Calculated properties

Sc2Cu4As5 (I4/mmm, no. 139) was studied in r2SCAN, where its energy of formation equals -0.55 eV/atom.